Relaxed structures from a DFT study of W on Si's site at the C core of the basal 90° Shockley partial in SiC (P63mc)

They can include metastable forms and reference structures, such as a clean host or a free molecule. Learned potentials proposed many of the starting structures, and made any amorphous part.

The defect in the dipole's cell (C448Si447W, charge -2), relaxed in r2SCAN:
896
Lattice="19.5527 -20.1928 -1.5565 17.7566 20.1928 1.5522 0 0 12.3107" pbc="T T T"
Si 8.838 -2.475 -0.056
C 17.581 -17.965 -0.012
Si 19.378 -17.346 -0.007
C 19.46 -15.451 -0.008
Si 15.944 -14.794 -0.009
Si 21.253 -14.831 -0.009
C 15.972 -12.903 -0.01
C 21.288 -12.925 -0.011
Si 14.208 -12.271 -0.011
Si 19.517 -12.29 -0.01
Si 24.86 -12.317 -0.017
C 14.204 -10.398 -0.013
C 19.522 -10.397 -0.011
C 24.867 -10.4 -0.013
Si 12.427 -9.783 -0.013
Si 17.743 -9.764 -0.012
Si 23.086 -9.76 -0.012
Si 28.434 -9.762 -0.014
C 12.407 -7.91 -0.018
C 17.718 -7.871 -0.013
C 23.075 -7.847 -0.011
C 28.441 -7.83 -0.008
Si 8.88 -7.347 -0.028
Si 14.163 -7.267 -0.016
Si 19.487 -7.241 -0.012
Si 24.857 -7.201 -0.009
Si 30.233 -7.205 -0.016
C 8.877 -5.501 -0.045
C 14.117 -5.392 -0.018
C 19.433 -5.351 -0.013
C 24.827 -5.287 -0.005
C 30.258 -5.287 -0.02
Si 5.402 -4.825 -0.006
Si 10.626 -4.838 -0.031
Si 15.86 -4.737 -0.016
Si 21.197 -4.708 -0.013
Si 32.079 -4.689 -0.01
Si 26.617 -4.62 0.03
C 5.477 -2.951 0.006
C 10.6 -2.986 -0.035
C 15.757 -2.849 -0.014
C 21.084 -2.812 -0.017
C 32.159 -2.783 -0.014
Si 3.786 -2.244 0.024
Si 13.956 -2.231 -0.023
Si 19.261 -2.197 -0.014
Si 24.64 -2.118 0.009
Si 30.373 -2.107 -0.028
C 13.751 -0.352 -0.006
C 19.059 -0.312 -0.012
C 36.007 -0.305 -0.003
C 26.562 -2.685 0.09
C 4.044 -0.361 0.084
Si 5.98 0.21 0.087
Si 27.171 0.535 0.369
Si 9.317 0.214 1.39
Si 25.081 0.532 1.4
C 20.234 -17.983 1.536
C 22.126 -15.471 1.533
C 16.81 -15.432 1.529
Si 23.932 -14.862 1.525
Si 18.591 -14.81 1.53
C 13.329 -12.882 1.529
C 18.626 -12.913 1.528
C 23.959 -12.944 1.525
Si 16.86 -12.28 1.527
Si 22.185 -12.302 1.528
C 11.55 -10.41 1.527
C 16.859 -10.396 1.526
C 22.193 -10.397 1.528
C 27.542 -10.407 1.525
Si 9.772 -9.807 1.527
Si 15.083 -9.77 1.525
Si 20.41 -9.764 1.527
Si 25.762 -9.758 1.526
C 9.761 -7.946 1.518
C 15.058 -7.887 1.521
C 20.39 -7.863 1.527
C 25.761 -7.833 1.529
Si 11.519 -7.308 1.522
Si 16.819 -7.251 1.524
Si 22.166 -7.228 1.527
Si 27.548 -7.19 1.535
C 6.233 -5.493 1.533
C 11.492 -5.444 1.519
C 16.765 -5.367 1.523
C 22.117 -5.332 1.527
C 27.555 -5.268 1.546
Si 8.004 -4.93 1.505
Si 13.224 -4.766 1.519
Si 18.519 -4.724 1.524
Si 23.89 -4.678 1.531
Si 29.382 -4.656 1.533
C 8.017 -3.122 1.474
C 13.14 -2.88 1.523
C 18.405 -2.831 1.524
C 23.775 -2.783 1.532
C 29.452 -2.759 1.534
Si 11.356 -2.277 1.505
Si 16.595 -2.211 1.524
Si 21.936 -2.177 1.527
Si 33.114 -2.173 1.529
C 11.121 -0.391 1.539
C 16.384 -0.326 1.538
C 21.696 -0.295 1.524
C 33.357 -0.28 1.502
Si 14.546 0.288 1.545
Si 19.894 0.327 1.53
Si 35.161 0.335 1.526
Si 29.926 0.395 1.525
C 8.966 2.106 1.471
C 14.386 2.185 1.535
C 19.73 2.219 1.533
C 24.915 2.383 1.549
Si 5.203 2.774 1.542
Si 10.754 2.763 1.508
Si 16.153 2.821 1.534
Si 21.472 2.862 1.534
Si 31.861 2.895 1.545
C 5.261 4.687 1.54
C 10.697 4.671 1.53
C 16.075 4.715 1.537
C 21.401 4.745 1.542
C 31.924 4.781 1.544
Si 7.072 5.301 1.514
Si 12.476 5.32 1.532
Si 17.842 5.353 1.539
Si 23.15 5.399 1.55
Si 28.43 5.458 1.549
C 7.084 7.23 1.531
C 12.451 7.235 1.537
C 17.803 7.249 1.542
C 23.121 7.276 1.548
C 28.429 7.321 1.544
Si 10.66 7.857 1.537
Si 16.017 7.871 1.542
Si 21.343 7.881 1.544
Si 26.653 7.914 1.55
C 10.661 9.778 1.543
C 16.009 9.766 1.545
C 21.327 9.756 1.544
C 26.644 9.772 1.542
Si 14.231 10.405 1.545
Si 19.557 10.392 1.545
Si 24.868 10.379 1.543
C 24.863 12.242 1.542
C 14.25 12.312 1.549
C 19.566 12.28 1.548
Si 16.039 12.93 1.549
Si 21.343 12.891 1.547
C 2.876 -2.882 1.554
Si 6.352 -2.381 1.562
Si 27.66 -2.094 1.607
C 1.335 -0.321 1.557
Si 3.154 0.29 1.57
C 3.361 2.185 1.555
C 30.085 2.288 1.559
Si 26.666 2.989 1.601
C 26.669 4.843 1.574
C 16.091 14.823 1.552
C 21.38 14.767 1.552
Si 17.889 15.447 1.554
C 17.997 17.342 1.561
Si 16.254 17.993 1.556
C 28.156 -0.24 1.737
C 6.726 -0.549 1.802
C 8.237 -0.552 2.628
Si 10.605 -4.825 3.049
Si 8.779 -2.376 2.962
Si 24.682 -2.122 3.041
C 24.414 -0.24 2.996
C 30.818 -0.249 3.015
Si 22.557 0.357 3.042
Si 7.943 2.721 2.999
C 7.958 4.647 3.042
C 17.576 -17.965 3.068
Si 19.373 -17.344 3.073
C 19.457 -15.449 3.07
Si 15.954 -14.781 3.069
Si 21.251 -14.829 3.07
C 15.979 -12.896 3.068
C 21.286 -12.923 3.067
Si 14.211 -12.273 3.069
Si 19.516 -12.29 3.068
Si 24.86 -12.318 3.062
C 14.206 -10.401 3.066
C 19.521 -10.397 3.067
C 24.868 -10.401 3.065
Si 12.43 -9.788 3.063
Si 17.742 -9.765 3.066
Si 23.086 -9.761 3.066
Si 28.434 -9.762 3.066
C 12.412 -7.919 3.056
C 17.717 -7.873 3.064
C 23.075 -7.847 3.066
C 28.441 -7.83 3.075
Si 8.882 -7.355 3.062
Si 14.166 -7.273 3.058
Si 19.486 -7.242 3.065
Si 24.858 -7.203 3.068
Si 30.233 -7.205 3.076
C 8.875 -5.51 3.052
C 14.123 -5.398 3.055
C 19.431 -5.352 3.064
C 24.83 -5.291 3.067
C 30.259 -5.287 3.085
Si 5.397 -4.832 3.081
Si 15.863 -4.739 3.061
Si 21.195 -4.71 3.065
Si 32.085 -4.696 3.076
Si 26.62 -4.623 3.075
C 5.469 -2.959 3.103
C 10.558 -2.934 3.051
C 15.76 -2.848 3.063
C 21.078 -2.817 3.064
C 32.178 -2.801 3.08
C 26.571 -2.689 3.077
Si 3.77 -2.256 3.096
Si 13.96 -2.239 3.064
Si 19.257 -2.199 3.063
Si 30.411 -2.111 3.071
C 3.954 -0.358 3.122
C 13.694 -0.359 3.111
C 19.047 -0.315 3.059
C 35.992 -0.303 3.078
Si 11.811 0.226 3.14
Si 0.5 0.317 3.096
Si 17.242 0.312 3.064
Si 32.563 0.361 3.053
C 6.069 2.123 3.082
C 11.666 2.129 3.077
C 17.076 2.206 3.068
C 22.36 2.243 3.075
C 32.712 2.256 3.078
C 27.53 2.376 3.148
Si 2.498 2.821 3.096
Si 13.454 2.784 3.076
Si 18.828 2.841 3.07
Si 24.074 2.926 3.098
Si 34.49 2.87 3.078
Si 29.28 2.999 3.093
C 13.383 4.687 3.074
C 18.747 4.729 3.076
C 24.035 4.796 3.099
C 29.304 4.85 3.083
Si 9.764 5.279 3.065
Si 15.16 5.335 3.076
Si 20.504 5.37 3.08
Si 25.786 5.442 3.107
Si 31.074 5.438 3.083
C 9.763 7.213 3.075
C 15.127 7.241 3.079
C 20.467 7.257 3.083
C 25.773 7.306 3.092
Si 7.982 7.86 3.073
Si 13.336 7.862 3.079
Si 18.686 7.875 3.081
Si 23.996 7.899 3.087
Si 29.313 7.921 3.083
C 13.334 9.771 3.083
C 18.672 9.761 3.083
C 23.983 9.761 3.083
Si 11.554 10.421 3.082
Si 16.899 10.398 3.083
Si 22.208 10.38 3.084
C 11.567 12.346 3.086
C 16.916 12.296 3.087
C 22.206 12.253 3.086
Si 23.979 12.848 3.083
Si 18.697 12.915 3.088
Si 13.365 12.953 3.086
C 18.746 14.802 3.092
C 13.407 14.853 3.087
Si 20.534 15.421 3.093
Si 15.219 15.467 3.09
C 15.322 17.365 3.092
Si 18.906 17.976 3.101
Si 5.754 0.225 3.167
Si 27.877 0.563 3.443
Si 8.294 0.202 4.37
C 8.04 -3.025 4.544
Si 29.97 0.54 4.473
C 8.788 2.078 4.53
C 20.231 -17.981 4.612
C 22.125 -15.468 4.61
C 16.808 -15.434 4.608
Si 23.931 -14.859 4.607
Si 18.591 -14.812 4.61
C 13.326 -12.889 4.608
C 18.626 -12.914 4.608
C 23.959 -12.942 4.602
Si 16.86 -12.28 4.608
Si 22.185 -12.301 4.606
C 11.553 -10.413 4.604
C 16.86 -10.396 4.606
C 22.192 -10.397 4.605
C 27.54 -10.409 4.603
Si 9.775 -9.814 4.605
Si 15.083 -9.769 4.604
Si 20.411 -9.763 4.605
Si 25.762 -9.758 4.605
C 9.766 -7.958 4.596
C 15.058 -7.887 4.6
C 20.391 -7.861 4.604
C 25.76 -7.831 4.608
Si 11.524 -7.318 4.591
Si 16.819 -7.252 4.602
Si 22.168 -7.226 4.605
Si 27.543 -7.18 4.614
C 6.248 -5.48 4.611
C 11.5 -5.457 4.581
C 16.766 -5.368 4.6
C 22.123 -5.327 4.604
C 27.532 -5.244 4.625
Si 8.012 -4.879 4.582
Si 13.238 -4.789 4.597
Si 18.52 -4.725 4.602
Si 23.901 -4.671 4.604
Si 29.336 -4.605 4.61
C 2.871 -2.875 4.633
C 13.172 -2.911 4.599
C 18.408 -2.833 4.602
C 23.809 -2.768 4.595
C 29.334 -2.63 4.606
Si 11.398 -2.358 4.616
Si 6.357 -2.311 4.637
Si 16.604 -2.214 4.601
Si 21.948 -2.175 4.595
Si 33.124 -2.174 4.611
C 1.343 -0.321 4.645
C 16.41 -0.328 4.603
C 21.699 -0.295 4.57
C 33.356 -0.282 4.608
Si 14.593 0.291 4.611
Si 19.897 0.326 4.587
Si 35.156 0.336 4.62
Si 25.121 0.384 4.596
C 3.367 2.183 4.642
C 14.406 2.186 4.605
C 19.727 2.218 4.606
C 24.962 2.282 4.63
C 30.144 2.39 4.622
Si 10.683 2.68 4.597
Si 5.208 2.772 4.641
Si 16.165 2.825 4.607
Si 21.466 2.862 4.611
Si 31.895 2.937 4.619
C 10.659 4.623 4.608
C 5.261 4.683 4.624
C 16.079 4.716 4.613
C 21.399 4.747 4.618
C 26.667 4.83 4.649
C 31.944 4.809 4.62
Si 7.07 5.29 4.601
Si 12.455 5.295 4.611
Si 17.844 5.355 4.615
Si 23.144 5.412 4.626
Si 28.43 5.447 4.632
C 7.085 7.223 4.611
C 12.44 7.22 4.615
C 17.804 7.25 4.619
C 23.118 7.284 4.625
C 28.429 7.313 4.624
Si 10.655 7.855 4.614
Si 16.017 7.87 4.618
Si 21.342 7.885 4.622
Si 26.654 7.911 4.628
C 10.66 9.777 4.619
C 16.009 9.766 4.621
C 21.326 9.758 4.623
C 26.645 9.768 4.62
Si 14.231 10.406 4.621
Si 19.556 10.392 4.623
Si 24.868 10.376 4.622
C 24.863 12.239 4.621
C 14.249 12.314 4.624
C 19.565 12.279 4.626
Si 16.038 12.93 4.625
Si 21.341 12.889 4.626
C 16.089 14.824 4.629
C 21.376 14.765 4.632
Si 17.887 15.448 4.631
C 17.992 17.345 4.638
Si 16.248 17.994 4.633
Si 27.379 -2.066 4.673
C 6.545 -0.413 4.73
Si 3.166 0.289 4.675
Si 26.672 2.971 4.675
C 11.014 -0.528 4.801
C 26.895 -0.234 4.797
C 9.48 -0.56 5.53
Si 8.961 -2.387 6.011
C 17.58 -17.966 6.145
C 19.46 -15.451 6.149
Si 15.944 -14.795 6.146
C 15.973 -12.904 6.145
C 21.288 -12.924 6.146
Si 14.209 -12.272 6.145
Si 19.517 -12.29 6.146
Si 24.861 -12.319 6.142
C 14.206 -10.4 6.143
C 19.522 -10.397 6.144
C 24.868 -10.401 6.144
Si 12.429 -9.787 6.143
Si 17.743 -9.764 6.143
Si 23.086 -9.76 6.144
Si 28.435 -9.762 6.142
C 12.41 -7.916 6.137
C 17.718 -7.872 6.141
C 23.075 -7.847 6.144
C 28.441 -7.83 6.147
Si 8.881 -7.358 6.131
Si 14.166 -7.275 6.141
Si 19.487 -7.241 6.143
Si 24.857 -7.201 6.146
Si 30.233 -7.205 6.139
C 8.886 -5.516 6.11
C 14.125 -5.401 6.14
C 19.434 -5.351 6.141
C 30.257 -5.287 6.135
Si 10.637 -4.882 6.139
Si 5.399 -4.825 6.146
Si 15.867 -4.743 6.141
Si 21.198 -4.708 6.142
Si 32.078 -4.689 6.146
C 10.649 -3.054 6.142
C 15.773 -2.854 6.142
C 21.086 -2.813 6.137
C 32.159 -2.783 6.141
Si 13.983 -2.245 6.143
Si 19.265 -2.198 6.138
Si 30.373 -2.107 6.128
C 19.07 -0.313 6.135
C 24.235 -0.264 6.099
C 30.64 -0.216 6.08
Si 17.257 0.312 6.14
Si 22.491 0.347 6.122
Si 32.496 0.372 6.127
C 11.699 2.129 6.126
C 17.081 2.206 6.145
C 22.35 2.242 6.146
Si 7.958 2.713 6.119
Si 13.472 2.797 6.138
Si 18.831 2.84 6.148
C 7.964 4.644 6.138
C 13.391 4.695 6.147
Si 9.766 5.282 6.147
Si 19.377 -17.346 6.152
Si 21.253 -14.83 6.151
C 24.827 -5.287 6.15
Si 26.616 -4.62 6.186
C 5.466 -2.95 6.151
C 26.563 -2.685 6.245
Si 3.774 -2.247 6.177
Si 24.64 -2.118 6.164
C 4.017 -0.356 6.231
C 13.795 -0.358 6.15
C 36.001 -0.305 6.152
Si 11.989 0.231 6.188
Si 0.492 0.319 6.172
C 6.097 2.133 6.197
C 32.7 2.257 6.157
C 27.518 2.352 6.226
Si 2.494 2.826 6.177
Si 24.068 2.93 6.152
Si 29.272 2.946 6.176
Si 34.486 2.867 6.161
C 18.749 4.728 6.154
C 24.032 4.798 6.158
C 29.297 4.819 6.169
Si 15.166 5.34 6.15
Si 20.506 5.369 6.157
Si 25.786 5.439 6.181
Si 31.068 5.426 6.161
C 9.764 7.215 6.152
C 15.13 7.244 6.155
C 20.467 7.257 6.161
C 25.772 7.304 6.169
Si 7.983 7.858 6.152
Si 13.338 7.862 6.153
Si 18.687 7.876 6.159
Si 23.996 7.897 6.165
Si 29.314 7.92 6.16
C 13.336 9.77 6.157
C 18.672 9.762 6.161
C 23.983 9.76 6.162
Si 11.557 10.416 6.159
Si 16.899 10.399 6.16
Si 22.21 10.383 6.162
C 11.573 12.335 6.163
C 16.915 12.296 6.164
C 22.212 12.258 6.163
Si 13.367 12.95 6.165
Si 18.696 12.915 6.165
Si 23.988 12.855 6.161
C 13.413 14.849 6.169
C 18.744 14.803 6.17
Si 20.531 15.423 6.172
Si 15.221 15.466 6.169
C 15.327 17.363 6.173
Si 18.902 17.976 6.182
Si 5.892 0.228 6.307
Si 27.171 0.535 6.525
Si 9.412 0.186 7.371
Si 8.021 -4.881 7.63
C 8.059 -3.045 7.552
Si 25.08 0.531 7.556
C 8.989 2.095 7.584
C 20.234 -17.983 7.694
C 22.128 -15.472 7.691
C 16.81 -15.432 7.685
Si 23.935 -14.863 7.688
Si 18.591 -14.81 7.686
C 13.329 -12.882 7.684
C 18.626 -12.913 7.684
C 23.96 -12.944 7.683
Si 16.86 -12.28 7.683
Si 22.186 -12.302 7.684
C 11.551 -10.411 7.684
C 16.86 -10.396 7.682
C 22.193 -10.397 7.683
C 27.542 -10.407 7.68
Si 9.773 -9.809 7.684
Si 15.083 -9.771 7.682
Si 20.41 -9.764 7.683
Si 25.763 -9.758 7.682
C 9.763 -7.949 7.675
C 15.059 -7.889 7.68
C 20.39 -7.863 7.682
C 25.761 -7.833 7.685
Si 11.525 -7.319 7.683
Si 16.82 -7.252 7.681
Si 22.166 -7.228 7.683
Si 27.548 -7.189 7.69
C 6.248 -5.475 7.68
C 11.505 -5.466 7.684
C 16.769 -5.369 7.68
C 22.117 -5.333 7.683
C 27.555 -5.268 7.702
Si 13.234 -4.776 7.68
Si 18.522 -4.725 7.68
Si 23.89 -4.678 7.686
Si 29.382 -4.656 7.689
C 2.869 -2.883 7.704
C 13.169 -2.891 7.681
C 18.415 -2.834 7.679
C 23.775 -2.784 7.687
C 29.452 -2.758 7.689
Si 6.358 -2.374 7.689
Si 11.395 -2.299 7.675
Si 16.61 -2.213 7.682
Si 21.936 -2.177 7.682
Si 33.114 -2.173 7.685
C 11.187 -0.411 7.71
C 1.325 -0.321 7.71
C 16.427 -0.327 7.68
C 21.696 -0.295 7.679
C 33.356 -0.28 7.658
Si 3.139 0.292 7.733
Si 14.616 0.292 7.692
Si 19.896 0.326 7.685
Si 35.16 0.335 7.683
Si 29.926 0.394 7.68
C 3.358 2.187 7.715
C 14.406 2.19 7.679
C 19.73 2.219 7.688
C 30.085 2.288 7.714
C 24.914 2.383 7.704
Si 5.201 2.783 7.72
Si 10.769 2.765 7.667
Si 16.165 2.827 7.684
Si 21.472 2.861 7.69
Si 31.861 2.894 7.701
C 5.26 4.692 7.702
C 10.702 4.673 7.679
C 16.081 4.719 7.689
C 21.401 4.745 7.697
C 26.669 4.843 7.729
C 31.924 4.78 7.7
Si 7.074 5.293 7.683
Si 12.479 5.323 7.689
Si 17.845 5.356 7.692
Si 23.15 5.399 7.706
Si 28.43 5.457 7.704
C 7.086 7.225 7.69
C 12.453 7.237 7.694
C 17.805 7.251 7.696
C 23.121 7.276 7.704
C 28.43 7.32 7.699
Si 10.66 7.857 7.693
Si 16.019 7.873 7.695
Si 21.344 7.882 7.7
Si 26.653 7.912 7.706
C 10.661 9.778 7.697
C 16.009 9.767 7.698
C 21.328 9.757 7.7
C 26.645 9.768 7.699
Si 14.231 10.406 7.697
Si 19.557 10.392 7.7
Si 24.868 10.376 7.7
C 24.864 12.238 7.697
C 14.25 12.312 7.702
C 19.567 12.28 7.703
Si 16.038 12.93 7.704
Si 21.343 12.891 7.703
C 16.089 14.823 7.708
C 21.378 14.767 7.706
Si 17.886 15.447 7.71
C 17.991 17.342 7.717
Si 16.249 17.993 7.711
Si 27.66 -2.094 7.762
Si 26.665 2.989 7.757
C 6.702 -0.539 7.874
C 28.156 -0.24 7.893
C 8.208 -0.555 8.534
Si 8.821 -2.315 9.1
C 17.576 -17.965 9.224
Si 19.374 -17.345 9.229
C 19.457 -15.45 9.226
Si 15.954 -14.781 9.224
Si 21.251 -14.83 9.226
C 15.979 -12.896 9.223
C 21.286 -12.924 9.223
Si 14.211 -12.273 9.224
Si 19.516 -12.29 9.223
Si 24.865 -12.321 9.218
C 14.207 -10.401 9.222
C 19.521 -10.397 9.222
C 24.87 -10.402 9.221
Si 12.431 -9.788 9.222
Si 17.742 -9.765 9.222
Si 23.088 -9.761 9.222
Si 28.435 -9.76 9.221
C 12.414 -7.921 9.219
C 17.717 -7.873 9.22
C 23.076 -7.848 9.222
C 28.441 -7.829 9.23
Si 8.879 -7.34 9.209
Si 14.166 -7.271 9.219
Si 19.486 -7.242 9.221
Si 24.858 -7.202 9.223
Si 30.233 -7.205 9.232
C 8.874 -5.489 9.188
C 14.125 -5.396 9.217
C 19.432 -5.353 9.221
C 24.83 -5.291 9.223
C 30.26 -5.287 9.24
Si 5.398 -4.83 9.226
Si 10.61 -4.816 9.203
Si 15.866 -4.739 9.219
Si 21.196 -4.71 9.221
Si 32.085 -4.696 9.232
Si 26.62 -4.622 9.23
C 5.472 -2.969 9.229
C 10.571 -2.946 9.187
C 15.772 -2.851 9.22
C 21.079 -2.818 9.22
C 32.178 -2.801 9.236
C 26.57 -2.689 9.233
Si 3.776 -2.252 9.239
Si 13.978 -2.228 9.223
Si 19.26 -2.2 9.221
Si 24.681 -2.122 9.197
Si 30.411 -2.111 9.226
C 13.791 -0.349 9.217
C 19.052 -0.316 9.218
C 35.993 -0.304 9.235
C 24.412 -0.24 9.153
C 30.818 -0.249 9.171
Si 17.25 0.312 9.225
Si 22.555 0.357 9.199
Si 32.563 0.361 9.21
C 6.095 2.119 9.235
C 11.712 2.162 9.205
C 17.077 2.207 9.224
C 22.358 2.243 9.232
C 32.712 2.255 9.234
Si 7.986 2.675 9.175
Si 13.475 2.804 9.221
Si 18.828 2.842 9.226
Si 34.49 2.87 9.235
Si 29.28 2.999 9.249
C 7.983 4.63 9.199
C 13.402 4.706 9.226
C 18.748 4.73 9.231
C 29.304 4.85 9.239
Si 9.78 5.284 9.223
Si 15.17 5.345 9.229
Si 20.504 5.37 9.235
Si 31.074 5.437 9.238
C 9.769 7.219 9.229
C 15.135 7.249 9.233
C 20.467 7.258 9.238
C 25.772 7.306 9.249
Si 7.987 7.859 9.23
Si 13.344 7.871 9.233
Si 18.687 7.876 9.236
Si 23.996 7.899 9.243
Si 29.313 7.92 9.239
C 13.336 9.777 9.236
C 18.672 9.762 9.238
C 23.983 9.762 9.239
Si 11.555 10.423 9.236
Si 16.899 10.399 9.238
Si 22.21 10.384 9.239
C 11.567 12.348 9.241
C 16.915 12.296 9.241
C 22.212 12.259 9.24
Si 18.696 12.915 9.243
Si 23.987 12.86 9.236
Si 13.365 12.953 9.24
C 18.744 14.801 9.247
C 13.407 14.853 9.243
Si 20.531 15.421 9.247
Si 15.218 15.467 9.246
C 15.321 17.365 9.248
C 3.954 -0.363 9.255
Si 5.786 0.219 9.305
Si 0.502 0.316 9.256
Si 11.941 0.258 9.256
C 27.53 2.376 9.303
Si 2.5 2.819 9.257
Si 24.073 2.926 9.254
C 24.035 4.796 9.255
Si 25.786 5.441 9.263
Si 18.902 17.976 9.256
Si 27.877 0.563 9.599
W 8.712 0.059 10.574
Si 29.97 0.54 10.629
C 9.763 -7.947 10.747
Si 11.521 -7.306 10.749
C 11.495 -5.445 10.739
Si 8.007 -4.87 10.719
Si 13.226 -4.762 10.75
C 8.027 -3.018 10.681
C 13.144 -2.886 10.748
Si 11.353 -2.241 10.729
C 11.144 -0.397 10.726
C 21.696 -0.295 10.729
Si 19.892 0.326 10.748
C 8.936 2.154 10.71
Si 10.742 2.741 10.733
C 20.235 -17.982 10.766
C 22.128 -15.471 10.763
C 16.808 -15.434 10.763
Si 23.935 -14.864 10.756
Si 18.59 -14.812 10.765
C 13.325 -12.888 10.763
C 18.625 -12.914 10.763
C 23.96 -12.945 10.756
Si 16.86 -12.279 10.763
Si 22.186 -12.302 10.76
C 11.55 -10.41 10.761
C 16.859 -10.396 10.761
C 22.193 -10.398 10.761
C 27.541 -10.408 10.757
Si 9.773 -9.806 10.758
Si 15.083 -9.768 10.76
Si 20.411 -9.763 10.76
Si 25.763 -9.757 10.76
C 15.058 -7.885 10.758
C 20.392 -7.861 10.76
C 25.76 -7.831 10.763
Si 16.819 -7.251 10.759
Si 22.169 -7.225 10.761
Si 27.543 -7.18 10.769
C 6.245 -5.477 10.761
C 16.766 -5.368 10.759
C 22.124 -5.327 10.76
C 27.532 -5.244 10.781
Si 18.519 -4.724 10.759
Si 23.901 -4.671 10.76
Si 29.337 -4.605 10.765
C 2.883 -2.876 10.786
C 18.409 -2.833 10.76
C 23.809 -2.768 10.751
C 29.334 -2.63 10.761
Si 6.338 -2.304 10.766
Si 16.602 -2.212 10.761
Si 21.947 -2.175 10.753
Si 33.125 -2.174 10.767
Si 27.379 -2.066 10.828
C 6.512 -0.459 10.802
C 1.355 -0.323 10.8
C 16.412 -0.327 10.765
C 33.357 -0.282 10.765
Si 3.195 0.28 10.825
Si 14.59 0.292 10.766
Si 35.159 0.336 10.776
Si 25.12 0.384 10.752
C 3.38 2.177 10.795
C 14.405 2.192 10.763
C 19.724 2.219 10.764
C 24.962 2.282 10.785
C 30.144 2.39 10.777
Si 5.231 2.755 10.791
Si 16.163 2.826 10.765
Si 21.464 2.862 10.767
Si 31.895 2.937 10.774
Si 26.672 2.971 10.83
C 5.273 4.675 10.778
C 10.705 4.676 10.76
C 16.082 4.72 10.768
C 21.398 4.747 10.774
C 26.667 4.83 10.805
C 31.944 4.809 10.776
Si 7.086 5.276 10.755
Si 12.477 5.325 10.765
Si 17.846 5.356 10.771
Si 23.144 5.412 10.782
Si 28.43 5.447 10.788
C 7.09 7.218 10.765
C 12.457 7.241 10.77
C 17.806 7.252 10.774
C 23.117 7.284 10.781
C 28.429 7.314 10.78
Si 10.664 7.859 10.769
Si 16.02 7.874 10.774
Si 21.341 7.886 10.778
Si 26.654 7.912 10.784
C 10.662 9.781 10.774
C 16.009 9.769 10.777
C 21.326 9.76 10.778
C 26.644 9.769 10.776
Si 14.231 10.408 10.776
Si 19.556 10.392 10.778
Si 24.868 10.38 10.777
C 24.864 12.245 10.774
C 14.249 12.315 10.779
C 19.566 12.279 10.781
Si 16.039 12.931 10.781
Si 21.342 12.89 10.78
C 16.09 14.824 10.784
C 21.376 14.764 10.783
Si 17.888 15.449 10.787
C 17.994 17.345 10.795
Si 16.249 17.994 10.79
C 26.895 -0.234 10.953
C 8.801 -0.695 12.249
C 30.64 -0.216 12.235
C 24.235 -0.264 12.255
Si 0.502 0.317 12.325
Si 11.905 0.258 12.256
Si 17.239 0.312 12.306
Si 22.491 0.348 12.279
Si 32.496 0.372 12.282
C 6.125 2.119 12.341
C 11.696 2.162 12.286
C 17.073 2.206 12.307
C 22.35 2.243 12.302
C 32.7 2.257 12.312
Si 7.987 2.696 12.252
Si 2.5 2.822 12.324
Si 13.466 2.801 12.296
Si 18.826 2.839 12.306
Si 24.068 2.93 12.307
Si 29.271 2.947 12.331
Si 34.485 2.867 12.316
C 7.981 4.646 12.296
C 13.397 4.703 12.305
C 18.747 4.728 12.311
C 24.032 4.798 12.313
C 29.297 4.819 12.325
Si 9.779 5.29 12.295
Si 15.168 5.342 12.307
Si 20.504 5.369 12.313
Si 25.786 5.44 12.337
Si 31.067 5.427 12.316
C 9.77 7.222 12.307
C 15.134 7.247 12.311
C 20.467 7.257 12.316
C 25.772 7.305 12.324
Si 7.986 7.859 12.305
Si 13.343 7.869 12.31
Si 18.686 7.875 12.315
Si 23.996 7.899 12.32
Si 29.313 7.922 12.316
C 13.338 9.774 12.315
C 18.672 9.761 12.317
C 23.983 9.762 12.316
Si 11.557 10.417 12.315
Si 16.899 10.399 12.317
Si 22.21 10.384 12.317
C 11.573 12.336 12.319
C 16.915 12.297 12.32
C 22.212 12.259 12.318
Si 13.368 12.95 12.321
Si 18.697 12.916 12.32
Si 23.987 12.859 12.315
C 13.414 14.849 12.325
C 18.747 14.803 12.325
Si 20.536 15.424 12.326
Si 15.222 15.466 12.325
C 15.329 17.363 12.329
Si 18.912 17.977 12.336
C 27.518 2.352 12.381
